{"compound": "SnGe2SiO8", "space_group": "C2", "system": "+3% biaxial strain in the (100) plane, other dimensions held", "method": "HSE06@PBE", "calculated band gap [eV]": 4.76}